DFT results

According to r2SCAN, Sc4Ag3Zn3 (P4/mmm) has a magnetic moment of 0.0 μ_B/atom.
At the r2SCAN level, Ti₂WSi₆ (No. 21) shows a magnetic moment of 0.0 μ_B/atom.
According to HSE06+D3, Cu₃SbS₃ (No. 62) has a magnetic moment of 0.0 μ_B/atom.
According to derived from HSE06, and from the study of a defect (r2SCAN, against HSE06's band edges), a Na-for-Sr substitution in K2NiF4-type Sr₂TiO₄ has a depth of the dopant acceptor level from the nearest band edge of 0.82 eV.
According to r2SCAN, Nb₂GaGe₂Si (No. 51) has a ρ of 7.38 g/cc, an energy relative to the most stable decomposition products of 95 meV atom⁻¹, an atomization energy per atom of 5.00 eV atom⁻¹ and a total density of states (TDOS) at E_F of 0.42 per eV per atom.
According to r2SCAN+rVV10, CsLa₃Al₂Si₂Te₂ (No. 166) has a computed VBM–CBM gap of 0.0 eV.
According to r2SCAN, the (100) face-centered cubic Ac surface has a specific surface energy of 0.6 J/m2.
According to HSE06, BiAsO₄ (No. 11) has a magnetic moment of 0.0 μ_B/atom.
According to r2SCAN+rVV10, Cs₁₂O₃Te₂ (No. 11) has a volume per atom of 48 Å3/atom.
At the r2SCAN level, Ba₅Sc₂Nb₁₄O₂₃F₂ (No. 139) shows a modulus of elasticity in shear of 96 GPa and a Young's modulus E of 242 GPa.
At the the study of a defect (r2SCAN, against HSE06's band edges, with one trapped carrier's self-interaction removed) level, a Zn-for-Ga substitution in In₂Ga₄O₉ (No. 165) shows a mid-gap defect formation energy in the most favourable chemical-potential limit of 1.31 eV.
At the HSE06, as a correction to r2SCAN+rVV10 level, the (001) W₇S₃₀ surface (No. 1) (against: water) shows an ionization energy (HSE06) of 5.86 eV and a HSE06 electron affinity of 3.48 eV.
According to r2SCAN, Na₃LiAl₄Te₈ (No. 81) has a magnetic moment of 0.0 μ_B/atom.
According to HSE06, BiInO₃ (No. 62) has a computed minimum direct band gap of 3.26 eV.
According to r2SCAN, the (310) surface of Re6C2N (Cmcm) has a work function φ of 4.9 eV.
According to r2SCAN, the (101) surface of MoAs2Se (P-1) has a specific surface energy of 0.5 J/m2.